Simulation summary

Task: estimate the r²SCAN+rVV10//rev-vdW-DF2 result for the reaction SiH3Cl* → SiH3* + Cl* on Ru/Si-terminated CsCl-type RuSi(110) precovered with 6.2 CO per nm² (0.97 nm² cell) (remark: the same calculation in rev-vdW-DF2 missed its lab check on clean surfaces' barriers; the surface itself rearranges).
Answer: reverse activation barrier from the separately adsorbed products 0.86 eV

Q: What does PBEsol on HSE06 geometries give for Ge on Ga's site next to Mn on Ga's site in wurtzite GaN (P63mc) (charge 0, spin 5/2, about C1 symmetry, nucleus: Ga with 4 N at 1.90 to 1.96 Å, 3.18 Å from the atom with the most spin)?
A: The quadrupole coupling eQVzz/h of ⁶⁹Ga is -11.2 MHz and the net spin on the atom (in its Voronoi cell) is 0.015 electrons.